First-principles data

According to HISS, hexagonal Hf<sub>2</sub>CAs (P6<sub>3</sub>/mmc) (+2% isotropic strain within the (0001) plane) has a density of states within about 0.2 eV of the Fermi level of 0.328 states/eV per atom, an energy relative to the unstrained cell of 12.37 meV/atom and a mean in-plane stress, positive in tension of 6.382 GPa.
According to TASK, cassiterite (stannic oxide) (-0.75% isotropic strain within the (100) plane) has a hole mass (harmonic mean over directions) of 1.461 m_e.